Calculations on LiC (Immm, no. 71) (-1.5% (100) biaxial strain) with GLLB-SC yield a mean electron mass of 0.74 m_e.
Calculations on MnRu₂Si (Fm-3m, no. 225) (fixed MnCo₂Si cell) with DFT (PBEsol) yield a density of states within about 0.2 eV of the Fermi level of 0.524 states/eV per atom, a mean Fermi velocity of 3.535 10⁵ m/s, a spin polarisation near the Fermi level of 78.50 % and a largest spin moment on one atom of 2.552 μB.
Calculations on lithium niobate-type ZnGeO₃ with DFT-LDA yield a volume of 9.3 Å³/atom.
Calculations on a sheet of BiSbTe3 with DFT (PBEsol) yield a lattice constant a of 4.287 Å, a lattice constant b of 7.449 Å, a mean distance to the nearest neighbour of 3.024 Å, a height between the outermost atoms of 7.468 Å, a shortest distance from Bi to its first shell of neighbours of 3.042 Å and a longest distance from Bi to its first shell of neighbours of 3.207 Å.
Calculations on Pd₃TeO₆ (R3, no. 146) (fixed Co₃TeO₆ cell) with DFT (PBEsol) yield a mean distance to the nearest neighbour of 1.984 Å and a mean distance from the Pd site to its 6 nearest neighbours of 2.041 Å.
Calculations on GaAl5As6 (Pmm2) with GW (G0W0 from PBE) yield a computed smallest direct gap of 1.926 eV.
Calculations on BaPbZr₂O₆ (Amm2, no. 38) (P = 9 GPa) with DFT (r2SCAN) yield a volume of 14.0 Å³/atom.
Calculations on a 2D sheet of NaInI₄ with DFT (PBE) yield an ionization energy of 6.38 eV.
With MS2, we obtain for W2MoO9 (Cmmm) a hole mass (harmonic mean over directions) of 1.850 m_e.
Calculations on BaTiV₂O₈ (I-4m2, no. 119) (P = 6 GPa) with hybrid DFT (HSE06) yield a computed smallest direct gap of 3.072 eV.
Calculations on GeSiCSn (P3m1, no. 156) with DFT (PBE) yield a density of states within about 0.2 eV of the Fermi level of 0.063 states/eV per atom.
Calculations on NiWO₄ (P2/c, no. 13) with DFT (PBEsol) yield a net moment of 0.33 μB/atom.